Relaxed structures from a DFT study of these cases:
- interstitial N in Rh (Fm-3m)
- interstitial N next to a vacancy of Rh in Rh (Fm-3m)

They can include metastable forms and reference structures, such as a clean host or a free molecule. Learned potentials proposed many of the starting structures, and made any amorphous part.

A periodic cell (1 N and 216 Rh atoms), relaxed in r2SCAN:
217
Lattice="0 11.4064 11.4064 11.4064 0 11.4064 11.4064 11.4064 0" pbc="T T T"
Rh 7.604 7.604 0
N 1.901 1.901 1.901
Rh 5.714 3.815 1.901
Rh 3.815 5.714 1.901
Rh 11.394 9.495 1.901
Rh 9.495 11.394 1.901
Rh 5.714 1.901 3.815
Rh 3.834 3.834 3.834
Rh 1.901 5.714 3.815
Rh 5.711 5.711 3.805
Rh 9.506 5.703 3.802
Rh 7.604 7.604 3.802
Rh 5.703 9.506 3.802
Rh 9.497 9.497 3.805
Rh 13.307 9.495 3.815
Rh 11.374 11.374 3.834
Rh 9.495 13.307 3.815
Rh 13.307 13.307 3.902
Rh 3.815 1.901 5.714
Rh 1.901 3.815 5.714
Rh 5.711 3.805 5.711
Rh 9.506 3.802 5.703
Rh 3.805 5.711 5.711
Rh 7.606 5.704 5.704
Rh 11.407 5.703 5.703
Rh 5.704 7.606 5.704
Rh 9.504 7.602 5.704
Rh 3.802 9.506 5.703
Rh 7.602 9.504 5.704
Rh 11.404 9.497 5.711
Rh 5.703 11.407 5.703
Rh 9.497 11.404 5.711
Rh 13.307 11.394 5.714
Rh 11.394 13.307 5.714
Rh 7.604 0 7.604
Rh 7.604 3.802 7.604
Rh 5.704 5.704 7.606
Rh 9.504 5.704 7.602
Rh 0 7.604 7.604
Rh 3.802 7.604 7.604
Rh 7.604 7.604 7.604
Rh 11.406 7.604 7.604
Rh 15.208 7.604 7.604
Rh 5.704 9.504 7.602
Rh 9.504 9.504 7.606
Rh 13.307 9.506 7.607
Rh 17.111 9.504 7.606
Rh 7.604 11.406 7.604
Rh 11.404 11.404 7.611
Rh 15.21 11.404 7.611
Rh 9.506 13.307 7.607
Rh 13.307 13.307 7.609
Rh 17.109 13.307 7.607
Rh 7.604 15.208 7.604
Rh 11.404 15.21 7.611
Rh 15.21 15.21 7.611
Rh 9.504 17.111 7.606
Rh 13.307 17.109 7.607
Rh 11.394 1.901 9.495
Rh 5.703 3.802 9.506
Rh 9.497 3.805 9.497
Rh 13.307 3.815 9.495
Rh 3.802 5.703 9.506
Rh 7.602 5.704 9.504
Rh 11.404 5.711 9.497
Rh 5.704 7.602 9.504
Rh 9.504 7.606 9.504
Rh 13.307 7.607 9.506
Rh 17.111 7.606 9.504
Rh 3.805 9.497 9.497
Rh 7.606 9.504 9.504
Rh 11.407 9.506 9.506
Rh 15.208 9.506 9.506
Rh 19.009 9.504 9.504
Rh 1.901 11.394 9.495
Rh 5.711 11.404 9.497
Rh 9.506 11.407 9.506
Rh 13.307 11.407 9.507
Rh 17.109 11.407 9.506
Rh 3.815 13.307 9.495
Rh 7.607 13.307 9.506
Rh 11.407 13.307 9.507
Rh 15.208 13.307 9.507
Rh 19.008 13.307 9.506
Rh 9.506 15.208 9.506
Rh 13.307 15.208 9.507
Rh 7.606 17.111 9.504
Rh 11.407 17.109 9.506
Rh 9.504 19.009 9.504
Rh 13.307 19.008 9.506
Rh 9.495 1.901 11.394
Rh 11.374 3.834 11.374
Rh 5.703 5.703 11.407
Rh 9.497 5.711 11.404
Rh 13.307 5.714 11.394
Rh 7.604 7.604 11.406
Rh 11.404 7.611 11.404
Rh 15.21 7.611 11.404
Rh 1.901 9.495 11.394
Rh 5.711 9.497 11.404
Rh 9.506 9.506 11.407
Rh 13.307 9.507 11.407
Rh 17.109 9.506 11.407
Rh 3.834 11.374 11.374
Rh 7.611 11.404 11.404
Rh 11.407 11.407 11.407
Rh 15.208 11.407 11.407
Rh 19.004 11.404 11.404
Rh 5.714 13.307 11.394
Rh 9.507 13.307 11.407
Rh 13.307 13.307 11.407
Rh 17.108 13.307 11.407
Rh 7.611 15.21 11.404
Rh 11.407 15.208 11.407
Rh 15.208 15.208 11.407
Rh 19.004 15.21 11.404
Rh 9.506 17.109 11.407
Rh 13.307 17.108 11.407
Rh 11.404 19.004 11.404
Rh 15.21 19.004 11.404
Rh 9.495 3.815 13.307
Rh 13.307 3.902 13.307
Rh 11.394 5.714 13.307
Rh 9.506 7.607 13.307
Rh 13.307 7.609 13.307
Rh 17.109 7.607 13.307
Rh 3.815 9.495 13.307
Rh 7.607 9.506 13.307
Rh 11.407 9.507 13.307
Rh 15.208 9.507 13.307
Rh 19.008 9.506 13.307
Rh 5.714 11.394 13.307
Rh 9.507 11.407 13.307
Rh 13.307 11.407 13.307
Rh 17.108 11.407 13.307
Rh 3.902 13.307 13.307
Rh 7.609 13.307 13.307
Rh 11.407 13.307 13.307
Rh 15.208 13.307 13.307
Rh 19.006 13.307 13.307
Rh 22.713 13.307 13.307
Rh 9.507 15.208 13.307
Rh 13.307 15.208 13.307
Rh 17.108 15.208 13.307
Rh 7.607 17.109 13.307
Rh 11.407 17.108 13.307
Rh 15.208 17.108 13.307
Rh 19.008 17.109 13.307
Rh 9.506 19.008 13.307
Rh 13.307 19.006 13.307
Rh 17.109 19.008 13.307
Rh 13.307 22.713 13.307
Rh 7.604 7.604 15.208
Rh 11.404 7.611 15.21
Rh 15.21 7.611 15.21
Rh 9.506 9.506 15.208
Rh 13.307 9.507 15.208
Rh 7.611 11.404 15.21
Rh 11.407 11.407 15.208
Rh 15.208 11.407 15.208
Rh 19.004 11.404 15.21
Rh 9.507 13.307 15.208
Rh 13.307 13.307 15.208
Rh 17.108 13.307 15.208
Rh 7.611 15.21 15.21
Rh 11.407 15.208 15.208
Rh 15.208 15.208 15.208
Rh 19.004 15.21 15.21
Rh 22.781 15.241 15.241
Rh 13.307 17.108 15.208
Rh 17.109 17.109 15.208
Rh 20.904 17.117 15.211
Rh 11.404 19.004 15.21
Rh 15.21 19.004 15.21
Rh 17.117 20.904 15.211
Rh 15.241 22.781 15.241
Rh 9.504 7.606 17.111
Rh 13.307 7.607 17.109
Rh 7.606 9.504 17.111
Rh 11.407 9.506 17.109
Rh 9.506 11.407 17.109
Rh 13.307 11.407 17.108
Rh 7.607 13.307 17.109
Rh 11.407 13.307 17.108
Rh 15.208 13.307 17.108
Rh 19.008 13.307 17.109
Rh 13.307 15.208 17.108
Rh 17.109 15.208 17.109
Rh 20.904 15.211 17.117
Rh 15.208 17.109 17.109
Rh 19.009 17.111 17.111
Rh 22.81 17.117 17.117
Rh 13.307 19.008 17.109
Rh 17.111 19.009 17.111
Rh 15.211 20.904 17.117
Rh 17.117 22.81 17.117
Rh 9.504 9.504 19.009
Rh 13.307 9.506 19.008
Rh 11.404 11.404 19.004
Rh 15.21 11.404 19.004
Rh 9.506 13.307 19.008
Rh 13.307 13.307 19.006
Rh 17.109 13.307 19.008
Rh 11.404 15.21 19.004
Rh 15.21 15.21 19.004
Rh 13.307 17.109 19.008
Rh 17.111 17.111 19.009
Rh 19.011 19.011 19.011
Rh 17.117 15.211 20.904
Rh 15.211 17.117 20.904
Rh 22.81 20.904 20.904
Rh 20.904 22.81 20.904
Rh 13.307 13.307 22.713
Rh 15.241 15.241 22.781
Rh 17.117 17.117 22.81
Rh 20.904 20.904 22.81
Rh 22.781 22.781 22.781

A periodic cell (1 N and 215 Rh atoms), relaxed in r2SCAN:
216
Lattice="0 11.4064 11.4064 11.4064 0 11.4064 11.4064 11.4064 0" pbc="T T T"
Rh 3.798 3.801 0
Rh 1.91 0.038 1.91
Rh 3.803 1.907 1.902
Rh 1.9 3.798 1.9
Rh 5.704 3.803 1.904
Rh 3.801 5.704 1.902
Rh 7.597 5.698 1.903
Rh 9.474 7.579 1.933
Rh 7.603 9.507 1.905
Rh 11.406 9.548 1.97
Rh 3.808 0.003 3.808
Rh 1.902 1.907 3.803
Rh 5.706 1.904 3.805
Rh 0 3.801 3.798
Rh 3.8 3.802 3.8
Rh 7.603 3.803 3.804
Rh 1.902 5.704 3.801
Rh 5.701 5.704 3.804
Rh 9.503 5.698 3.81
Rh 7.598 7.607 3.808
Rh 9.502 9.507 3.803
Rh 13.311 9.507 3.803
Rh 11.406 11.43 3.796
Rh 5.703 -0.001 5.703
Rh 3.805 1.904 5.706
Rh 7.602 1.904 5.7
Rh 1.904 3.803 5.704
Rh 5.703 3.804 5.703
Rh 9.503 3.803 5.703
Rh 3.804 5.704 5.701
Rh 7.603 5.704 5.705
Rh 11.406 5.697 5.713
Rh 5.703 7.607 5.703
Rh 9.505 7.604 5.709
Rh 13.308 7.604 5.709
Rh 7.607 9.506 5.705
Rh 11.406 9.507 5.703
Rh 15.206 9.506 5.705
Rh 5.703 11.405 5.703
Rh 9.504 11.41 5.705
Rh 13.308 11.41 5.705
Rh 7.602 13.31 5.706
Rh 11.406 13.31 5.703
Rh 7.598 0.003 7.598
Rh 5.7 1.904 7.602
Rh 9.504 1.907 7.603
Rh 3.804 3.803 7.603
Rh 7.606 3.802 7.606
Rh 11.406 3.801 7.608
Rh 1.903 5.698 7.597
Rh 5.705 5.704 7.603
Rh 9.504 5.704 7.606
Rh 13.308 5.704 7.606
Rh 3.808 7.607 7.598
Rh 7.604 7.607 7.604
Rh 11.406 7.606 7.607
Rh 15.208 7.607 7.604
Rh 1.905 9.507 7.603
Rh 5.705 9.506 7.607
Rh 9.507 9.507 7.605
Rh 13.306 9.507 7.605
Rh 17.108 9.506 7.607
Rh 7.606 11.406 7.606
Rh 11.406 11.407 7.605
Rh 15.207 11.406 7.606
Rh 5.706 13.31 7.602
Rh 9.506 13.308 7.604
Rh 13.307 13.308 7.604
Rh 11.406 15.206 7.606
Rh 11.406 18.998 7.596
Rh 9.497 0.038 9.497
Rh 7.603 1.907 9.504
Rh 11.406 1.876 9.535
Rh 5.703 3.803 9.503
Rh 9.506 3.798 9.506
Rh 3.81 5.698 9.503
Rh 7.606 5.704 9.504
Rh 11.406 5.7 9.507
Rh 15.207 5.704 9.504
Rh 1.933 7.579 9.474
Rh 5.709 7.604 9.505
Rh 9.506 7.604 9.506
Rh 13.306 7.604 9.506
Rh 17.104 7.604 9.505
Rh 3.803 9.507 9.502
Rh 7.605 9.507 9.507
Rh 11.406 9.506 9.506
Rh 15.208 9.507 9.507
Rh 19.01 9.507 9.502
Rh 5.705 11.41 9.504
Rh 9.506 11.407 9.506
Rh 13.307 11.407 9.506
Rh 17.108 11.41 9.504
Rh 7.604 13.308 9.506
Rh 11.406 13.308 9.506
Rh 15.209 13.308 9.506
Rh 9.504 15.205 9.504
Rh 13.309 15.205 9.504
Rh 11.406 17.108 9.495
Rh 9.535 1.876 11.406
Rh 13.278 1.876 11.406
Rh 7.608 3.801 11.406
Rh 11.406 3.784 11.406
Rh 5.713 5.697 11.406
Rh 9.507 5.7 11.406
Rh 13.306 5.7 11.406
Rh 17.1 5.697 11.406
Rh 7.607 7.606 11.406
Rh 11.406 7.603 11.406
Rh 15.206 7.606 11.406
Rh 1.97 9.548 11.406
Rh 5.703 9.507 11.406
Rh 9.506 9.506 11.406
Rh 13.307 9.506 11.406
Rh 17.11 9.507 11.406
Rh 20.843 9.548 11.406
Rh 3.796 11.43 11.406
Rh 7.605 11.407 11.406
Rh 11.406 11.407 11.406
Rh 15.208 11.407 11.406
Rh 19.017 11.43 11.406
Rh 5.703 13.31 11.406
Rh 9.506 13.308 11.406
Rh 13.307 13.308 11.406
Rh 17.11 13.31 11.406
Rh 7.606 15.206 11.406
Rh 11.406 15.209 11.406
Rh 15.207 15.206 11.406
Rh 9.495 17.108 11.406
Rh 13.318 17.108 11.406
Rh 11.406 18.949 11.406
Rh 7.596 18.998 11.406
Rh 15.217 18.998 11.406
N 11.406 20.908 11.406
Rh 11.406 1.876 13.278
Rh 7.606 5.704 13.308
Rh 11.406 5.7 13.306
Rh 5.709 7.604 13.308
Rh 9.506 7.604 13.306
Rh 13.306 7.604 13.306
Rh 17.104 7.604 13.308
Rh 3.803 9.507 13.311
Rh 7.605 9.507 13.306
Rh 11.406 9.506 13.307
Rh 15.208 9.507 13.306
Rh 5.705 11.41 13.308
Rh 9.506 11.407 13.307
Rh 13.307 11.407 13.307
Rh 17.108 11.41 13.308
Rh 20.903 11.444 13.316
Rh 7.604 13.308 13.307
Rh 11.406 13.308 13.307
Rh 15.209 13.308 13.307
Rh 19.01 13.313 13.309
Rh 9.504 15.205 13.309
Rh 13.309 15.205 13.309
Rh 17.109 15.21 13.31
Rh 20.912 15.205 13.307
Rh 11.406 17.108 13.318
Rh 15.216 17.104 13.31
Rh 13.339 18.986 13.339
Rh 9.504 5.704 15.207
Rh 7.604 7.607 15.208
Rh 11.406 7.606 15.206
Rh 15.208 7.607 15.208
Rh 5.705 9.506 15.206
Rh 9.507 9.507 15.208
Rh 13.306 9.507 15.208
Rh 17.108 9.506 15.206
Rh 7.606 11.406 15.207
Rh 11.406 11.407 15.208
Rh 15.207 11.406 15.207
Rh 19.005 11.41 15.215
Rh 9.506 13.308 15.209
Rh 13.307 13.308 15.209
Rh 17.107 13.31 15.211
Rh 20.911 13.313 15.209
Rh 11.406 15.206 15.207
Rh 15.21 15.209 15.21
Rh 19.013 15.208 15.207
Rh 13.31 17.104 15.216
Rh 17.112 17.11 15.21
Rh 11.406 18.998 15.217
Rh 15.214 19.013 15.214
Rh 11.406 5.697 17.1
Rh 9.505 7.604 17.104
Rh 13.308 7.604 17.104
Rh 7.607 9.506 17.108
Rh 11.406 9.507 17.11
Rh 15.206 9.506 17.108
Rh 9.504 11.41 17.108
Rh 13.308 11.41 17.108
Rh 11.406 13.31 17.11
Rh 15.211 13.31 17.107
Rh 13.31 15.21 17.109
Rh 17.11 15.211 17.11
Rh 20.909 15.21 17.11
Rh 15.21 17.11 17.112
Rh 19.009 17.11 17.107
Rh 17.11 19.013 17.11
Rh 9.502 9.507 19.01
Rh 11.406 11.43 19.017
Rh 15.215 11.41 19.005
Rh 13.309 13.313 19.01
Rh 15.207 15.208 19.013
Rh 19.009 15.209 19.009
Rh 17.107 17.11 19.009
Rh 20.91 17.104 19.003
Rh 19.005 19.013 19.005
Rh 11.406 9.548 20.843
Rh 13.316 11.444 20.903
Rh 15.209 13.313 20.911
Rh 13.307 15.205 20.912
Rh 17.11 15.21 20.909
Rh 19.003 17.104 20.91
Rh 20.88 18.986 20.88
